Calculated properties

PET-OMat-S (machine-learned potential) predicts that Sc3Ag3VTe8 in R-3m has an elastic stiffness constant C44 of 6.79 GPa, a Poisson's ratio (Voigt–Reuss–Hill average) of 0.391, a v_L (polycrystal) of 3.073 km s⁻¹, a v_t (polycrystal) of 1.302 km s⁻¹ and a θ_D from elastic constants of 144.4 K.
SevenNet-0 (machine-learned potential) predicts that InTlBr6 in R-3, #148 has an elastic stiffness constant C44 of 10.05 GPa, a Poisson's ratio (Voigt–Reuss–Hill average) of 0.118, a v_L (polycrystal) of 1.755 km s⁻¹, a v_t (polycrystal) of 1.155 km s⁻¹ and a θ_D from elastic constants of 116.4 K.
PBEsol predicts that La2AgGa in Fm-3m, #225 has an elastic stiffness constant C44 of 27.04 GPa, a Poisson's ratio (Voigt–Reuss–Hill average) of 0.373, a v_L (polycrystal) of 3.286 km s⁻¹, a v_t (polycrystal) of 1.478 km s⁻¹ and a θ_D from elastic constants of 167.2 K.
PET-OMat-S (machine-learned potential) predicts that CaZr2Pt3 in P4/mmm, #123 has an elastic stiffness constant C44 of 24.31 GPa, a Poisson's ratio (Voigt–Reuss–Hill average) of 0.361, a v_L (polycrystal) of 3.719 km s⁻¹, a v_t (polycrystal) of 1.736 km s⁻¹ and a θ_D from elastic constants of 213.0 K.
PET-MAD-S 1.6 (machine-learned potential) predicts that NbZn2Ge in P4/mmm, #123 has an elastic stiffness constant C44 of 69.96 GPa, a Poisson's ratio (Voigt–Reuss–Hill average) of 0.299, a v_L (polycrystal) of 4.936 km s⁻¹, a v_t (polycrystal) of 2.641 km s⁻¹ and a θ_D from elastic constants of 354.6 K.
PET-OMat-S (machine-learned potential) gives Zn3TlFeO6 in R3m, #160 an elastic stiffness constant C44 of 40.32 GPa, a Poisson's ratio (Voigt–Reuss–Hill average) of 0.353, a v_L (polycrystal) of 5.383 km s⁻¹, a v_t (polycrystal) of 2.567 km s⁻¹ and a θ_D from elastic constants of 367.0 K.
PBEsol gives La3Ru2NiSn3 in P-62m (remark: doubtful: the cell is unstable against strain in DFT) an elastic stiffness constant C44 of 49.36 GPa and a Poisson's ratio (Voigt–Reuss–Hill average) of 0.422.
PET-OMAD-S (machine-learned potential) gives Pb2MgSnTe4 in R3m, #160 an elastic stiffness constant C44 of 34.47 GPa, a Poisson's ratio (Voigt–Reuss–Hill average) of 0.282, a v_L (polycrystal) of 3.128 km s⁻¹, a v_t (polycrystal) of 1.725 km s⁻¹ and a θ_D from elastic constants of 182.3 K.
r²SCAN+rVV10 predicts that PbMgPF in P4/nmm has an elastic stiffness constant C44 of 0.08 GPa.
MACE-MPA-0 (machine-learned potential) predicts that Sc3Zn4 in I4/mmm, #139 has an elastic stiffness constant C44 of 49.95 GPa, a Poisson's ratio (Voigt–Reuss–Hill average) of 0.270, a v_L (polycrystal) of 4.703 km s⁻¹, a v_t (polycrystal) of 2.639 km s⁻¹ and a θ_D from elastic constants of 331.7 K.
PET-MAD-S 1.6 (machine-learned potential) gives In4Al2N3As3 in P3m1, #156 an elastic stiffness constant C44 of 30.25 GPa, a Poisson's ratio (Voigt–Reuss–Hill average) of 0.344, a v_L (polycrystal) of 4.835 km s⁻¹, a v_t (polycrystal) of 2.359 km s⁻¹ and a θ_D from elastic constants of 292.6 K.
PET-OMAD-S (machine-learned potential) gives Zr3Zn4Si2 in P-62m, #189 an elastic stiffness constant C44 of 100.7 GPa, a Poisson's ratio (Voigt–Reuss–Hill average) of 0.326, a v_L (polycrystal) of 5.187 km s⁻¹, a v_t (polycrystal) of 2.634 km s⁻¹ and a θ_D from elastic constants of 348.0 K.
MACE-MPA-0 (machine-learned potential) predicts that HfCrIr6 in P4/mmm has an elastic stiffness constant C44 of 207.3 GPa, a Poisson's ratio (Voigt–Reuss–Hill average) of 0.256, a v_L (polycrystal) of 5.297 km s⁻¹, a v_t (polycrystal) of 3.032 km s⁻¹ and a θ_D from elastic constants of 408.4 K.
MACE-MPA-0 (machine-learned potential) gives HgMg3S2Te2 in R3m, #160 an elastic stiffness constant C44 of 13.06 GPa, a Poisson's ratio (Voigt–Reuss–Hill average) of 0.348, a v_L (polycrystal) of 3.813 km s⁻¹, a v_t (polycrystal) of 1.839 km s⁻¹ and a θ_D from elastic constants of 199.4 K.
PET-OMat-S (machine-learned potential) gives Al2CS in P-4m2, #115 an elastic stiffness constant C44 of 78.73 GPa, a Poisson's ratio (Voigt–Reuss–Hill average) of 0.250, a v_L (polycrystal) of 8.742 km s⁻¹, a v_t (polycrystal) of 5.047 km s⁻¹ and a θ_D from elastic constants of 669.5 K.
MACE-MPA-0 (machine-learned potential) gives LaEuNi2O6 in P4/mmm, #123 an elastic stiffness constant C44 of 91.22 GPa, a Poisson's ratio (Voigt–Reuss–Hill average) of 0.262, a v_L (polycrystal) of 6.175 km s⁻¹, a v_t (polycrystal) of 3.507 km s⁻¹ and a θ_D from elastic constants of 514.5 K.